Calculated properties

orthorhombic Cl3CsFFe (No. 51) by r2SCAN+U -> cell volume per atom 25.1 A^3/atom
monoclinic GaIrSe (No. 14), no spin by r2SCAN+rVV10 -> cell volume per atom 17.4 A^3/atom